Calculated properties

Task: estimate the LAK on r²SCAN geometries result for an O atom (bonded to 1 In and 3 Zn; 2.94 Å from the defect) at an O vacancy with one H 3.7 Å away (charge -1; as H on metal; the missing O was bonded to 2 In and 2 Zn; the metals nearest to the vacant site are Zn at 1.8 Å, In at 2.0 Å, Zn at 2.3 Å, In at 2.7 Å and In at 3.4 Å) in amorphous In-Ga-Zn-O (In:Ga:Zn = 5:1:6) (remark: such values missed their lab check; a learned potential made the glass; it may ionize in a larger cell; metals trap two of the electrons, and in HSE06 such forms are almost never as stable as charge +1).
Answer: ¹⁷O NMR quadrupolar coupling parameter C_Q -1.91 MHz

Q: What does DFT-r2SCAN give for an O atom (bonded to 3 In and 1 Zn; 3.63 Å from the defect) at an O vacancy (charge 0; the missing O was bonded to 3 In and 1 Zn; nearest metals In at 1.7 Å, In at 2.2 Å, Zn at 2.3 Å, In at 2.7 Å and Zn at 3.4 Å) in a-InZnO (In:Zn = 2:1) (remark: such values missed their lab check; a learned potential made the glass; it may ionize in a larger cell)?
A: The ¹⁷O NMR quadrupolar coupling parameter C_Q is 3.72 MHz and the EFG tensor asymmetry is 0.86.

Q: What does HSE06 on r²SCAN geometries give for an O atom (bonded to 2 Ga and 1 Zn; 3.65 Å from the defect) at interstitial H (charge +1; as a hydroxyl; nearest metals Ga at 2.4 Å, Zn at 2.5 Å, In at 2.6 Å, In at 2.8 Å and Zn at 3.4 Å) in amorphous In-Ga-Zn-O (In:Ga:Zn = 1:4:1) (remark: such values missed their lab check; a learned potential made the glass)?
A: The ¹⁷O NMR quadrupolar coupling parameter C_Q is 5.98 MHz.

Q: What does LAK on r²SCAN geometries give for an O atom (bonded to 1 Ga and 2 Zn; to 1 Ga and 3 Zn without the defect; 3.72 Å from the defect) at interstitial H (charge +1; as a hydroxyl; nearest metals Zn at 2.3 Å, Zn at 2.3 Å, Zn at 2.4 Å, Zn at 2.6 Å and Zn at 2.9 Å) in a-GaZnO (Ga:Zn = 1:5) (remark: such values missed their lab check; a learned potential made the glass)?
A: The ¹⁷O NMR quadrupolar coupling parameter C_Q is 4.01 MHz.